Calculated properties

Compound  Symmetry  Case  Functional  E$_{surf}$ [J m-2]
Ag2HgSnSe2S2  Fmm2  (010) surface, ending in half a plane of Ag2Se2 over HgSnS2  r2SCAN+rVV10  0.50
InGeTe3  R-3  (10-17) surface, ending in Te over Te (out of GeTe), Ge (out of GeTe), In, Te and Te  r2SCAN+rVV10  0.27
wurtzite-stannite Cu2CdGeS4  Pmn21  (110) surface, ending in CdS over CuS  r²SCAN  0.33
IrPtSr$_{2}$O$_{6}$(100)  C2/m, no. 12  Sr-terminated, with O beneath  r²SCAN  1.30
KSb4F13  I-4  (110) surface, ending in half a plane of K over F  r²SCAN  0.23
Dy2Ni2Al  Immm  (101) surface, ending in half a plane of Al over Dy  r²SCAN  1.62
ZnMgTe$_{2}$(11$\bar{2}$0)  R3m, no. 160  ZnMgTe2-terminated, with ZnMgTe2 beneath  r2SCAN+rVV10  0.42
rock-salt LaSe  Fm-3m  (110) surface, ending in LaSe over LaSe  r2SCAN+rVV10  1.13
CuLuO$_{2}$(01$\bar{1}$2)  R$\bar{3}$m, no. 166  O-terminated, with LuCu beneath  r²SCAN  0.87
NbHf$_{2}$Si$_{2}$(100)  P4/mbm, no. 127  terminated by half a plane of Nb, with Si beneath  r²SCAN  2.56
Bi2TeO6  Cmce  (110) surface, ending in half a plane of TeO2 over O  r²SCAN  1.12
brownmillerite In$_{2}$Sr$_{2}$O$_{5}$(010)  Ima2, no. 46  terminated by half a plane of O, with O beneath  r²SCAN  1.20
CeAu4Si2  Cmmm  (010) surface, ending in 2 Au over Si  r²SCAN  0.98
Ca3Ga2O6  I4/mmm  (101) surface, ending in GaO over O  r²SCAN  0.87
TiRh4In3  I4/mmm  (101) surface, ending in half a plane of In over Rh  r²SCAN  1.78
Ba$_{8}$Al$_{10}$O$_{41}$B$_{12}$(010)  P$\bar{1}$, no. 2  terminated by half a plane of Ba$_{2}$O$_{2}$, with half a plane of Ba$_{2}$O$_{2}$ and B beneath  r²SCAN  1.07